Simulation summary

r2SCAN+rVV10, harmonic predicts that Cs2Rb3AgSb2 in R3m has an RMS displacement of Rb along one axis at 298 K (r2SCAN+rVV10) of 0.191 Å.